DFT results

* silanol-terminated SiO2 (α-cristobalite, (101) face) with 4.9 single ≡Si–OH sites per nm², Cl atom (in Cl2MoO; bonded to Mo; accepting an H bond from O) of the adsorbed product of the step O-MoOCl3* + H → O-MoOCl2* + HCl (earlier: MoOCl4 binds at O-H and loses Cl as HCl), adsorbed at an areal density of 0.61/nm²: r²SCAN+rVV10 (remark: the product may have lower forms) interatomic distance between bonded Cl and Mo atoms 2.32 Å, H-to-acceptor distance in the hydrogen bond received from oxygen 2.41 Å, Δz above the uppermost heavy atom of the adsorbate-free surface 1.3 Å
* bare, unpassivated (100) TiN, Cl atom (bonded to Mo, and to Ti of the surface; one of 4 alike) of intact adsorbed MoCl5, adsorbed at an areal density of 0.86/nm²: r²SCAN+rVV10 (remark: may be in another magnetic state) interatomic distance between bonded Cl and Mo atoms 2.45 Å, adsorbate–surface Cl–Ti bond length 2.43 Å, Δz above the uppermost heavy atom of the adsorbate-free surface 2.4 Å